DFT results

Compound & System & Functional & Remark & Final-state term of ΔE_B(Zn 2p3/2) relative to the substrate peak [eV] \\
\hline
hydroxylated wz-ZnO(0001) (5.6 μ-OH nm⁻²) & surface Zn atom (bonded to 3 O, and to F of the adsorbate; 1.4 Å below the adsorbate-free surface's top heavy atom; one of 2 alike) beside reacted NF3 (split into NO (with O from the slab, on O) and 3 × F (on Zn)), coverage 0.92 per nm² & r2SCAN ΔSCF on r2SCAN+rVV10 geometries & its lab check passed, but had no case like this; the slab has an unscreened polarization field; other products may be lower & 0.28 \\